Simulation summary

monoclinic AgCrTiS₄ in P2₁/m / DFT-r2SCAN / mean atomic volume 19 Å^3/atom
orthorhombic CrF₅ in Pnma / r2SCAN+U+rVV10 / hole effective mass along [100] 4.4 m0
triclinic C₇H₁₉CoN₁₂ in P1̄ / r2SCAN+rVV10 / electron effective mass m* 28.00 m0
Fe4Ni15Ir in P4/mmm / DFT-r2SCAN / Ir atomic magnetic moment μ(Ir) 0.77 μ_B
triclinic C₁₈H₁₈N₄O₆ in P1 / r2SCAN+rVV10 / Bader volume averaged over C sites 9.3 Å3 / Bader volume averaged over H sites 5.7 Å3 / Bader volume averaged over O sites 16.4 Å3 / Bader volume averaged over N sites 11.5 Å3
rhombohedral YPt₂Zn in R3̄m / DFT-r2SCAN / ωp 5.31 eV / Fermi velocity vF (rms) 7.80 ×10⁵ m/s / interconnect figure of merit ρλ 14.4 ×10⁻¹⁶ Ω m² / ωp,min 3.92 eV / highest plasma frequency ωp in any direction 5.89 eV / best-axis ρλ 12.0 ×10⁻¹⁶ Ω m²
orthorhombic Ag₂AlS₃ in Imm2 / DFT-r2SCAN / average QTAIM charge of Ag 0.49 e / average QTAIM charge of Al 2.34 e / average QTAIM charge of S -1.11 e
Fr4AmO4 in C2/m / r2SCAN+rVV10 / heat of formation -1.9 eV atom⁻¹
tetragonal Tl₂AgCuSe₄ in I4̄ / r2SCAN+rVV10 / solar absorptance of an opaque sample 65 % / light transmittance τv of a 10 nm layer 52 % / width of the hyperbolic region 0.00 eV / mean imaginary part of the interband dielectric function from 800 to 2500 nm 12
In4Se3 in Pnnm / r2SCAN+rVV10 / C44 28.1 GPa / C55 17.4 GPa / C66 18.7 GPa
trigonal ZrTiCSe in P3̄m1 / DFT-r2SCAN / minimum titanium–carbon bond distance d_min 2.22 Å / minimum zirconium–carbon bond distance d_min 2.31 Å / minimum titanium–selenium bond distance d_min 2.65 Å
Ba6Zn2Ga in Immm / DFT-r2SCAN / calculated energy band gap 0.0 eV